Simulation summary

| Compound | Case | Functional | Remark | Isotropic ¹¹⁹Sn hyperfine coupling constant A_iso [MHz] | Anisotropic part (A∥ − a)/2 of the ¹¹⁹Sn hyperfine interaction [MHz] |
|---|---|---|---|---|---|
| tetragonal rutile tin(IV) oxide | Al_Sn defect, charge +1, spin 1, about C1 symmetry, nucleus: Sn with 6 O at 2.06 to 2.08 Å, 4.67 Å from the atom with the most spin | r²SCAN on HSE06 geometries | the isotropic part lacks core polarization | 21.8 | -0.56 |